First-principles data

chalcopyrite CdGeP2 in I-42d, -2% biaxial strain in the (110) plane | HISS (remark: without LO-TO splitting) | maximum zone-center phonon frequency (no LO-TO splitting): 427 1/cm